Calculated properties

β-Si3N4(0001) with mixed NH2 (6.0 per nm²) and NH (6.0 per nm²) termination, reaction N-AlMeCl* + NH3 → N-AlCl(NH2)* + CH4 (co-reactant's ligand exchange; following N-H* + AlMe2Cl → N-AlMeCl* + CH4; the grafted Al is bonded to one N and two NH2 of the surface), lateral cell area of 1.50 nm²
functional: rev-vdW-DF2//r²SCAN+rVV10
remark: r2SCAN+rVV10 missed its lab check on barriers
Ea from the adsorbed state: 1.37 eV
transition-state energy relative to the separated reactants: 0.99 eV
Ea,rev (from an intermediate): 2.43 eV

otherwise H-passivated Si(110) surface, reaction Ge2H6(g) → GeH3* + GeH3* (dissociative adsorption) at two bonded surface atoms (bare Si and bare Si), lateral cell area of 1.25 nm²
functional: rev-vdW-DF2//r²SCAN+rVV10
remark: r2SCAN+rVV10 missed its lab check on barriers
Ea from the adsorbed state: 0.39 eV
transition-state energy relative to the separated reactants: -0.12 eV
overall energy barrier (largest rise from any state to a later one): 0.39 eV

dehydrated amorphous SiO2 with 1.4 free OH groups per nm² and strained, exposed Si atoms, reaction SnCl4 → SnCl3* + Cl*, slab cell with a surface area of 1.45 nm²
functional: r²SCAN+rVV10
remark: this method missed its lab check on barriers; an unconfirmed saddle; one patch of a glass that a learned potential made; the slab has a lower form
activation barrier relative to the adsorbed state: 0.61 eV
transition-state energy relative to the separated reactants: -0.29 eV

Si0.5Ge0.5(100)-(2×1):H (1 H per dimer atom), reaction aniline → NHPh* + H* (by N-H scission, opening one of the surface's Si-Ge bonds), slab cell with a surface area of 1.22 nm²
functional: rev-vdW-DF2//r²SCAN+rVV10
remark: r2SCAN+rVV10 missed its lab check on barriers; one random arrangement of the alloy
activation barrier relative to the adsorbed state: 0.84 eV
transition-state energy relative to the separated reactants: 0.45 eV

bare W(110), reaction Mo(C6H6)2 → C12H11Mo* + H* (by C-H scission) at a full inhibitor layer of acetylacetone (enol) (bound by Hacac → C5H7O2* + ½ H2; 2.7 per nm²), less one molecule per cell,, 1.48 nm² cell
functional: optB88-vdW//r²SCAN+rVV10
remark: not checked against measurements; a spectator ligand has slipped on or left its metal; other bonds change too
activation barrier relative to the adsorbed state: 0.14 eV

amorphous HfO2 with 6.7 OH per 100 Å² of surface, reaction MeSH → SMe* + H* (by S-H scission; MeSH = methanethiol), slab cell with a surface area of 1.19 nm²
functional: optB88-vdW//r²SCAN+rVV10
remark: r2SCAN+rVV10 missed its lab check on barriers; one patch of a glass that a learned potential made; other bonds change too
activation barrier relative to the adsorbed state: 0.49 eV
transition-state energy relative to the separated reactants: -0.39 eV